Simulation summary

[OFR2] Mg4NbRh5 (P4/mmm, #123): N(E) within ~0.2 eV of E_F = 0.494 states/eV per atom
[HSE06 hybrid DFT] Pt3Ni2Al (010) surface (Cmmm, #65), 11.6 Å film: N(E) within ~0.2 eV of E_F = 0.256 states/eV per atom, spin polarization near the Fermi level = -8.69 %
[DFT (PBEsol)] Sc4ZrNi5 (P4/mmm), (101) surface, 12.2 Å film: N(E) within ~0.2 eV of E_F = 0.797 states/eV per atom
[rev-vdW-DF2] Ta2Pd (001) surface (Fmmm, #69), 12.8 Å film: N(E) within ~0.2 eV of E_F = 0.983 states/eV per atom